Computed values

1. F5 Rb1 Si1 (#8), element: Si: r²SCAN, initial state alone average silicon 2p3/2 XPS binding energy (initial-state estimate) 97.70 eV, range of initial-state Si 2p3/2 binding energies across sites 1.83 eV